1. Pd2AuCu3 (space group P4/mmm, #123): DFT (r2SCAN) density of states within about 0.4 eV of the Fermi level 0.309 states/eV per atom